Simulation summary

LAK + Landauer transport predicts that Cu-for-Si substitution at the (011) twin boundary of MnP-structure NiSi (boundary loaded with 3.01 solute atoms per nm²) (remark: the same calculation in r2SCAN missed its lab check on pure metals' clean boundaries; the solute hardly binds there; the solute's site lies off the boundary plane; may not be converged) has an excess specific resistance relative to the clean boundary of 0.62 fΩ m², a RA of 2.51 fΩ m², a mean reflection coefficient for electrons of 58.4 % and an area-normalised Landauer conductance, G/A of 0.2328 ×10¹⁵ S/m².
PBEsol + Landauer transport predicts that the O impurity in a Σ7 [-111](321) symmetric tilt boundary of FCC Ir (sitting substitutionally on Ir positions, solute excess counted as 1.21 solute atoms per nm²) (remark: the same calculation in r2SCAN missed its lab check on pure metals' clean boundaries; may not be converged) has an excess specific resistance relative to the clean boundary of 0.036 fΩ m², a RA of 0.760 fΩ m², a mean reflection coefficient for electrons of 60.5 % and an area-normalised Landauer conductance, G/A of 0.7964 ×10¹⁵ S/m².
LAK + Landauer transport predicts that the N impurity in a Σ7 [-111](321) symmetric tilt boundary of FCC Cu (interstitial solute, areal density 1.05 nm⁻²) (remark: the same calculation in r2SCAN missed its lab check on pure metals' clean boundaries; may not be converged) has an excess specific resistance relative to the clean boundary of 0.155 fΩ m², a RA of 0.317 fΩ m², a mean reflection coefficient for electrons of 26.6 % and an area-normalised Landauer conductance, G/A of 0.8379 ×10¹⁵ S/m².
LAK + Landauer transport predicts that Ta at the coherent Σ3 (112)[1-10] twin STGB of W (bcc) (sitting substitutionally on W positions, solute excess counted as 1.36 solute atoms per nm²) (remark: the same calculation in r2SCAN missed its lab check on pure metals' clean boundaries; the solute hardly binds there; the solute's site lies off the boundary plane; may not be converged) has an excess specific resistance relative to the clean boundary of 0.060 fΩ m², a RA of 1.16 fΩ m², a mean reflection coefficient for electrons of 46.0 % and an area-normalised Landauer conductance, G/A of 0.3951 ×10¹⁵ S/m².
PBEsol + Landauer transport gives NiAl (CsCl structure) Σ3 (111)[1-10] STGB containing Ag substituted for Ni (boundary loaded with 7.04 solute atoms per nm²) (remark: the same calculation in r2SCAN missed its lab check on pure metals' clean boundaries; may not be converged) an excess specific resistance relative to the clean boundary of 0.51 fΩ m², a RA of 1.19 fΩ m², a mean reflection coefficient for electrons of 56.3 % and an area-normalised Landauer conductance, G/A of 0.4732 ×10¹⁵ S/m².
LDA + Landauer transport gives Co solute at the (11-23)[1-100] STGB in hcp Ru (sitting substitutionally on Ru positions, solute excess counted as 1.21 solute atoms per nm²) (remark: the same calculation in r2SCAN missed its lab check on pure metals' clean boundaries; what a magnetic solute adds depends strongly on the functional; the functionals differ on the solute's moment; may not be converged; its magnetic state is unsure) an excess specific resistance relative to the clean boundary of -0.017 fΩ m², a RA of 0.628 fΩ m², a mean reflection coefficient for electrons of 52.2 % and an area-normalised Landauer conductance, G/A of 0.8312 ×10¹⁵ S/m².
r2SCAN + Landauer transport gives Sn at the Σ3(112)[1-10] symmetric tilt GB in fcc Rh (sitting substitutionally on Rh positions, solute excess counted as 5.65 solute atoms per nm²) (remark: this method missed its lab check on pure metals' clean boundaries; may not be converged) an excess specific resistance relative to the clean boundary of 0.306 fΩ m², a RA of 0.673 fΩ m², a mean reflection coefficient for electrons of 60.9 % and an area-normalised Landauer conductance, G/A of 0.9048 ×10¹⁵ S/m².
r2SCAN + Landauer transport gives Zn replacing Si at the (131) twin boundary of C54-type TiSi2 (1.37 solutes/nm², a < b < c setting) (remark: this method missed its lab check on pure metals' clean boundaries; may not be converged) an excess specific resistance relative to the clean boundary of -0.12 fΩ m², a RA of 1.82 fΩ m², a mean reflection coefficient for electrons of 53.1 % and an area-normalised Landauer conductance, G/A of 0.2921 ×10¹⁵ S/m².
r2SCAN + Landauer transport predicts that the bcc Mo Σ7(321)[-111] symmetric tilt GB with Ni solute (sitting substitutionally on Mo positions, solute excess counted as 1.08 solute atoms per nm²) (remark: this method missed its lab check on pure metals' clean boundaries; may not be converged) has an excess specific resistance relative to the clean boundary of 0.084 fΩ m², a RA of 0.850 fΩ m², a mean reflection coefficient for electrons of 50.3 % and an area-normalised Landauer conductance, G/A of 0.5921 ×10¹⁵ S/m².